Computed values

hexagonal Ta2AlC (P63/mmc), Mo diffusing interstitially by r2SCAN → m_Mo at the TS 0 Bohr magnetons, relaxation volume at the saddle point 17.0 Å3, nearest molybdenum-aluminum distance at the transition state 2.44 Å, nearest molybdenum-tantalum distance at the transition state 2.62 Å